Calculated properties

At the Boltzmann equation in r2SCAN, with F's mass set to 1 level, monoclinic Cr<sub>2</sub>F<sub>5</sub> [C2/c, no. 15] (temperature: 300, mass of: F, mass: 1.0) (remark: without scattering by spins) shows a lattice thermal conductivity along b at 300 K by the Boltzmann equation in r2SCAN, with one element's mass changed of 24.24 W/(m K) and a lattice thermal conductivity along c at 300 K by the Boltzmann equation in r2SCAN, with one element's mass changed of 23.41 W/(m K).